Calculated properties

crystal  symmetry  functional  remark  result
AlGaO3  Cm  DFT (PBEsol)  doubtful: it relaxed to a cell whose proportions differ from the given one's by over 8%  volume 13 Å³ per atom
Mo2VTi2  R-3m  DFT (PBEsol)  -  lowest ω_opt(Γ) (< 0 if imaginary) 179.4 cm⁻¹; phonon contribution to the basal-plane electrical resistivity at 300 K 46.04 uOhm cm; 300 K lattice-scattering resistivity along c 41.36 uOhm cm; λe-ph 0.951; mean free path le of conduction electrons at 300 K 1.950 nm